DFT-r2SCAN run on SbO(PO4) (space group Fddd), 121Sb Mössbauer spectrum finished: Sb Mössbauer shift δ (w.r.t. InSb) = 8.77 mm/s, e²qQ for Sb = 10.23 mm/s, Vzz(Sb) = -23.3 ×10²¹ V/m², asymmetry parameter η of the Sb EFG tensor = 0.47
r2SCAN+rVV10 run on Ba5Sb3 (space group P63/mcm), 121Sb Mössbauer spectrum finished: Sb Mössbauer shift δ (w.r.t. InSb) = 1.06 mm/s, e²qQ for Sb = -3.07 mm/s, Vzz(Sb) = 7.00 ×10²¹ V/m², asymmetry parameter η of the Sb EFG tensor = 0.39